{"compound": "rock-salt lanthanum monoantimonide", "space_group": "Fm-3m, cubic", "method": "optB88-vdW", "density of states within about 0.4 eV of the Fermi level [states/eV per atom]": 0.173}
{"compound": "Ti6Ru5Ir", "space_group": "Immm", "method": "LDA", "density of states within about 0.4 eV of the Fermi level [states/eV per atom]": 0.541}
{"compound": "TaW3S6Se2", "space_group": "Pmm2", "system": "Cl substituting for Se, 1 in 4", "method": "HSE06+D3(BJ)", "density of states within about 0.4 eV of the Fermi level [states/eV per atom]": 0.117}
{"compound": "dichromium carbide", "space_group": "R-3m, rhombohedral", "system": "P_{C}, with 8.33% phosphorus", "method": "HSE06", "density of states within about 0.4 eV of the Fermi level [states/eV per atom]": 0.520}
{"compound": "Ca6CuPdGa6Sn4", "space_group": "P-62m, hexagonal", "method": "rMS-RPBEl", "density of states within about 0.4 eV of the Fermi level [states/eV per atom]": 0.319}
{"compound": "Y6As2Sb3Bi", "space_group": "P-1", "method": "r2SCAN", "density of states within about 0.4 eV of the Fermi level [states/eV per atom]": 0.117}
{"compound": "CrSb3SeS7", "space_group": "R3m, rhombohedral", "method": "mBEEF", "density of states within about 0.4 eV of the Fermi level [states/eV per atom]": 0.294, "spin polarisation near the Fermi level [%]": -7.92, "largest spin moment on one atom [μB]": 2.807}
{"compound": "Ti2Cr2CN3", "space_group": "R-3m, rhombohedral", "system": "V_{Cr} (q = 0), supercell of 32 atoms", "method": "r2SCAN", "density of states within about 0.4 eV of the Fermi level [states/eV per atom]": 0.410, "spin polarisation near the Fermi level [%]": 27.14, "net spin moment of the cell [μB]": 15.02, "largest spin moment on one atom [μB]": 2.312}
{"compound": "LaYAlGa", "space_group": "I-4m2, tetragonal", "method": "revTPSS", "density of states within about 0.4 eV of the Fermi level [states/eV per atom]": 0.502}
{"compound": "CaMg2Pd9", "space_group": "P4/mmm, tetragonal", "system": "Ca_{Pd} (q = 0) (site 2 of 4), supercell of 24 atoms", "method": "OFR2", "density of states within about 0.4 eV of the Fermi level [states/eV per atom]": 0.672}
{"compound": "Y2Pd3AgAl4", "space_group": "C222, orthorhombic", "system": "Au_{Pd} (4-fold site), 1 in every 9 substituted", "method": "r2SCAN+SOC", "density of states within about 0.4 eV of the Fermi level [states/eV per atom]": 0.560}
{"compound": "HfTaV2Ge2", "space_group": "P4mm, tetragonal", "system": "Zr_{Hf}, 1 in every 4 substituted", "method": "HISS", "density of states within about 0.4 eV of the Fermi level [states/eV per atom]": 0.274}
{"compound": "GeSiCSn", "space_group": "Pmc2_1, orthorhombic", "system": "Bi_{Sn}, 1 in every 8 substituted", "method": "HISS", "density of states within about 0.4 eV of the Fermi level [states/eV per atom]": 0.088}
{"compound": "Lu5ScSe4S4", "space_group": "P1, triclinic", "method": "r2SCAN", "density of states within about 0.4 eV of the Fermi level [states/eV per atom]": 0.254, "energy of mixing from Sc3Se2S2 and Lu3Se2S2 in the C2/m structure [meV/atom]": 0.230}
{"compound": "AuCu3-type UPb3", "space_group": "Pm-3m", "system": "neutral U vacancy, 32-atom cell", "method": "r2SCAN", "remark": "not the ground state", "density of states within about 0.4 eV of the Fermi level [states/eV per atom]": 0.748, "spin polarisation near the Fermi level [%]": 31.38, "net spin moment of the cell [μB]": 21.02, "largest spin moment on one atom [μB]": 2.820}
{"compound": "BiRu2AlO6", "space_group": "R3, rhombohedral", "system": "V_{Ru} (q = 0) (site 2 of 2), supercell of 40 atoms", "method": "HSE06", "density of states within about 0.4 eV of the Fermi level [states/eV per atom]": 0.080, "spin polarisation near the Fermi level [%]": -98.24, "net spin moment of the cell [μB]": 10, "largest spin moment on one atom [μB]": 1.046}